DFT results

monoclinic Ba4PI5 (space group C2/m); optB88-vdW (remark: doubtful); average electron effective mass 0.77 m_0
tetragonal MgTiPt6 (space group P4/mmm), point defect W_Ti, 1/4 substitution; r2SCAN+SOC; average DOS within approximately ±0.4 eV of the Fermi level 0.525 states/eV per atom
orthorhombic Ca3Pd2Au (space group Cmmm), neutral point defect C_i, 24-atom cell, chemical potentials of the pure elements; PET-OMat-S (machine-learned potential); defect formation enthalpy ΔHf 1.86 eV
BaSr3Cu2As2O2 (space group Pm); DFT-PBEsol; cell volume per atom 21.4 Å^3/atom
tetragonal In2Al3PAs4 (space group I-4m2), neutral point defect v_Al (next to 2 As and 2 P), 30-atom cell, chemical potentials of the pure elements; DFT (LDA) (remark: doubtful: it includes the strain energy of another functional's geometry); defect formation enthalpy ΔHf 4.55 eV
Bi2Sb2Se3Te3, neutral point defect Sb_Te (6-fold site) in a sheet, 20-site supercell; HISS; ionization energy 5.63 eV
monoclinic Ti4CrCN4 (space group C2/m), neutral point defect v_Ti (next to 1 C and 5 N), 30-site supercell; PBEsol+DMFT (remark: not the ground state); maximum dynamically screened moment of a d shell in the paramagnetic state 2.240 μB; max. instantaneous d moment 2.647 μB
LaOH (space group R-3m), (11-20) surface, 8.0 Å film; HISS; ionization energy 5.09 eV
monoclinic Ca2Sc3InO8 (space group Cm); DFT-r2SCAN; average electron effective mass 1.11 m_0
tetragonal Y2TiNbGe2 (space group P-4m2), neutral point defect Nb_Y, 24-atom cell, chemical potentials of the pure elements; DFT (LDA) (remark: doubtful: it includes the strain energy of another functional's geometry); defect formation enthalpy ΔHf 1.66 eV
orthorhombic V3RuRh4 (space group Amm2), point defect Mn_V (site 1 of 3), 1/12 substitution; SevenNet-0 (machine-learned potential); substitution energy 0.75 eV
orthorhombic CaFe2Al3 (space group Cmcm); DFT-r2SCAN; average DOS within approximately ±0.4 eV of the Fermi level 0.554 states/eV per atom; near-EF spin polarization -23.05 %; max. atomic spin moment ms 2.199 μB
cubic Ti3AuC (space group Pm-3m); SOGGA; average DOS within approximately ±0.4 eV of the Fermi level 0.690 states/eV per atom
double perovskite In2MnNiO6; DFT-PBEsol; cell volume per atom 10.2 Å^3/atom
rhombohedral Mo7Cr (space group R-3m), point defect Cu_Cr, 1/4 substitution; DFT-PBEsol; average DOS within approximately ±0.4 eV of the Fermi level 0.695 states/eV per atom
alpha-CsReO4 (space group I4_1/amd), (001)-oriented surface, 14.7 Å thick film; DFT (LDA); γ_surf 0.23 J m⁻²